Calculated properties

According to r2SCAN, a Zn atom (bonded to 4 O; 3.86 Å from the defect) at an O vacancy (charge +2; the missing O was bonded to 3 In and 1 Ga; nearest metals In at 2.4 Å, In at 2.6 Å, Ga at 2.7 Å, In at 3.0 Å and Zn at 3.6 Å) in amorphous InGaZnO4 of low density (4.75 g/cm³) (remark: such values missed their lab check; a learned potential made the glass; the structure isn't a minimum in HSE06; includes a lasting rearrangement of the glass) has a quadrupole coupling C_Q of ⁶⁷Zn of -22.6 MHz and a field-gradient asymmetry η of 0.75.